Simulation summary

Crystal	Symmetry	Method	Result
KCr(C$_{2}$O$_{4}$)$_{2}$·2H$_{2}$O	No. 12	r²SCAN+U	occupation n_2p per C atom 1.9; mean energy of the filled carbon 2p states measured from the valence band edge -6.50 eV; occupation n_2p per O atom 4.8; mean energy of the filled oxygen 2p states measured from the valence band edge -3.86 eV
Ca$_{2}$RbBr$_{5}$	No. 71	r²SCAN+rVV10 shifted to the HSE06 gap	direct absorption onset at α = 1 μm⁻¹ 5.30 eV; theoretical E$_{onset}$ − E$_{g}$ 0.22 eV; direct absorption onset at α = 10 μm⁻¹ 5.69 eV; direct contribution to the absorption coefficient at 589 nm 0.00 per μm; η$_{max}$ of an ideal 0.5 μm thick solar cell (direct transitions only) 0.0 %
C$_{12}$H$_{8}$CdCl$_{2}$N$_{2}$	No. 15	r²SCAN+rVV10	electron effective mass m$_{e}$* at 30° to [101] 1.1 m0; electron effective mass along the b axis 2.9 m0; electron effective mass m$_{e}$* at 14° to [10$\bar{1}$] 9.1 m0
N$_{2}$H$_{8}$MnF$_{6}$	No. 186	r²SCAN+U+rVV10	avg. Bader charge (N) -1.13 e; avg. Bader charge (H) 0.51 e; avg. Bader charge (Mn) 2.26 e; avg. Bader charge (F) -0.68 e